Simulation summary

Q: What does PBE+U give for cubic TlKNa<sub>2</sub>F<sub>6</sub> (space group Fm-3m, No. 225)?
A: The theoretical direct band gap is 3.780 eV.

Q: What does PBE give for monoclinic Zn<sub>3</sub>CdTe<sub>4</sub> (space group Cm, No. 8) (pressure: 12 GPa)?
A: The average electron effective mass is 0.23 m0.

Q: What does PBE give for orthorhombic ZrSiO<sub>4</sub> (space group P2<sub>1</sub>2<sub>1</sub>2, No. 18)?
A: The hole eff. mass (directional harmonic avg.) is 1.595 m0.

Task: estimate the vdW-DF-cx result for trigonal ReWS<sub>2</sub>Se<sub>2</sub> (space group P3m1, No. 156).
Answer: theoretical energy band gap 0.00 eV